Calculated properties

We ran LAK on Al5Ru6Ti (space group I4/mmm) and found that its density of states within about 0.4 eV of the Fermi energy is 0.651 states/eV per atom.
When Mn3CrTa2 (space group R-3m) is calculated with DFT-r2SCAN (remark: doubtful), the lattice parameter a is 4.968 Å and the lattice parameter c is 11.66 Å.
When Sn2GaCuO6 (space group R3) is calculated with DFT-r2SCAN, the lattice parameter a is 5.311 Å and the lattice parameter c is 13.88 Å.
We ran r2SCAN+D3(BJ)-ATM on a neutral Y_i center in SnNbY (space group P4/nmm) (24-atom supercell, elemental reference states) and found that its formation energy E_f is 3.54 eV.
We ran DFT-HSE06 on SnZnAu2Sr (space group I-4m2) and found that its calculated energy gap is 0.00 eV.
When CuPd2Ni2 (space group Cmcm) is calculated with DFT-PBEsol, the magnetization M is 0.36 μB/atom.
We ran r2SCAN+SOC on a (11-20)-oriented surface of Y3C (space group R-3m) (8.9 Å thick layer) and found that its surface energy σ is 1.24 J m-2.
We ran DFT-PBEsol on a neutral Co vacancy in Sr2RhCoSi2 (space group P-4m2) (24-atom cell, from the pure elements) and found that its formation energy E_f is 2.12 eV.
We ran DFT-PBEsol on a neutral V_Zn center (next to 2 Pd and 10 Zn) in Zn8Pd (space group I4/mmm) (Zn-rich case, periodic cell with 27 atoms) and found that its formation energy E_f is 0.41 eV.
When a neutral Cr_Sc center in Cr4WSc (space group F-43m) (24-atom simulation cell) is calculated with DFT-PBEsol, the density of states within about 0.4 eV of the Fermi energy is 0.885 states/eV per atom, the electron spin polarization in an energy window around EF is 12.60 %, the net μ_spin per cell is 3.181 Bohr magnetons and the largest single-site spin moment (m_max) is 2.190 Bohr magnetons.
When ZnAuNi2 (space group I-4m2) is calculated with DFT-HSE06, the calculated energy gap is 0.00 eV.
When a Ge_S center in zinc-blende BeS (1/27 substitution) is calculated with DFT-r2SCAN, the net μ_spin per cell is 2 Bohr magnetons and the largest single-site spin moment (m_max) is 0.463 Bohr magnetons.